At the GGA-PBEsol level, the (100) surface of Zr2PdSi2 (Immm) (5.7 Å film) shows a WF of 4.00 eV. At the GGA-PBEsol level, the (10-10) surface of Sc2RhGa3 (P63/mmc) (9.1 Å film) shows a WF of 3.54 eV. According to r2SCAN+D3(BJ), Li₄CuNCl₂(100) surface (Immm) (slab thickness = 5.4 Å) has a WF of 3.42 eV. At the AM05 level, S substituting for Cl in a sheet of MnSn2O2Cl2 (1 in 10) (remark: not the ground state; doubtful) shows a WF of 4.47 eV. At the GGA-PBEsol level, MgLaIrGe₂(100) surface (I4̄m2) (slab thickness = 6.2 Å) shows a WF of 3.70 eV. According to r2SCAN+rVV10, TiNiAl₂(001) surface (Cmcm) (slab thickness = 12.5 Å) has a WF of 4.11 eV. At the HSE12 level, Ni₄ZnAl₃(110) surface (P4/mmm) (slab thickness = 8.1 Å) shows a WF of 4.86 eV. At the HSE level, Y₂ZrIr₃(101̄0) surface (P6₃/mmc) (slab thickness = 4.9 Å) shows a WF of 3.17 eV. According to r²SCAN, Ti₄RuFe₃(110) surface (P4/mmm) (slab thickness = 8.4 Å) has a WF of 4.61 eV. According to GAM, β-Nb₂C(112̄0) surface (slab thickness = 8.1 Å) has a WF of 3.34 eV. According to r²SCAN, MgIn₂P₂(101̄0) surface (P6₃/mmc) (slab thickness = 13.6 Å) has a WF of 5.06 eV. According to HSE, a film, in (001) orientation, of Mo (around 8 angstroms thick, outermost molybdenum swapped out for tungsten) has a WF of 4.28 eV.